DFT results

tantalum (Ta) (Im-3m), randomly distributed substitutional Zn on Ta sites, c = 6.0/100 per lattice site by GGA-PBEsol -> g(E_F), electronic density of states per atom at the Fermi level 1.1 states/(eV atom)
ruthenium aluminide (RuAl) (Pm-3m), randomly distributed substitutional Nb on Al sites, concentration 12% on the aluminum sublattice, 6.1 per 100 sites overall by LDA on PBEsol geometries -> g(E_F), electronic density of states per atom at the Fermi level 0.74 states/(eV atom)
hafnium disilicide (HfSi2) (Cmcm), freestanding 1.3-nm-diameter nanowire oriented along the [001] direction, modeled as a periodic Hf10Si20 cell of 30 atoms by RPBE on rescaled r2SCAN geometries -> g(E_F), electronic density of states per atom at the Fermi level 0.406 states/(eV atom)
ruthenium (Ru) (P63/mmc), randomly distributed substitutional Mn on Ru sites, 12.0 defects per 100 lattice sites, initialized ferromagnetically by r2SCAN on PBEsol geometries (remark: this functional tends to overestimate metals' moments) -> g(E_F), electronic density of states per atom at the Fermi level 0.81 states/(eV atom)
Al1 Sc1 (Pm-3m), free-standing (111) nanofilm (thickness 0.49 nm), 5-layer slab, Al-terminated on both sides by RPBE on rescaled r2SCAN geometries (remark: partly reconstructed from the ideal cut; functionals differ widely on its moments) -> g(E_F), electronic density of states per atom at the Fermi level 1.16 states/(eV atom)
nickel monosilicide (NiSi) (Pnma), free-standing (100) nanofilm (thickness 1.28 nm), 20 atomic planes, both surfaces ending in Si 0.87 Å above the adjacent Ni plane as cut, ordered O overlayer adsorbed on the upper surface at a coverage of 5.4 atoms nm⁻² by r²SCAN -> N(E_F) per atom of the conductor 0.295 states/(eV atom)
molybdenum (Mo) (Im-3m), randomly distributed substitutional Ta on Mo sites, c = 12.0/100 per lattice site by GGA-PBEsol -> g(E_F), electronic density of states per atom at the Fermi level 0.50 states/(eV atom)
Al3 Pd2 (P-3m1), freestanding 1.25-nm-diameter nanowire oriented along the [0001] direction, modeled as a periodic Al24Pd16 cell of 40 atoms by PBEsol + non-self-consistent spin-orbit coupling on rescaled r2SCAN geometries -> g(E_F), electronic density of states per atom at the Fermi level 0.369 states/(eV atom)
IrAl (Pm-3m), randomly placed W atoms on Ir sites, 6.1 per 100 lattice sites, or 12% of the Ir sites by LDA on PBEsol geometries -> g(E_F), electronic density of states per atom at the Fermi level 0.25 states/(eV atom)
nickel monoaluminide (NiAl) (Pm-3m), randomly distributed substitutional Ti on Al sites, concentration 12% on the aluminum sublattice, 6.1 per 100 sites overall by LDA on PBEsol geometries -> g(E_F), electronic density of states per atom at the Fermi level 0.43 states/(eV atom)
titanium nitride (TiN) (Fm-3m), free-standing (100) nanofilm (thickness 1.06 nm), 5 atomic planes, ordered array of 5.6 O adatoms per nm² on the upper surface by PBEsol on rescaled r2SCAN geometries (remark: partly reconstructed from the ideal cut) -> N(E_F) per atom of the conductor 0.373 states/(eV atom)
titanium disilicide (TiSi2) (Fddd), free-standing (111) nanofilm (thickness 0.87 nm), a the shortest and c the longest lattice parameter, 14-atomic-layer film, Si-terminated top and bottom by a cut 0.28 Å above the next Si layer, F coverage of 4.4 atoms/nm² as an ordered layer on the top face by RPBE on rescaled r2SCAN geometries -> N(E_F) per atom of the conductor 0.403 states/(eV atom)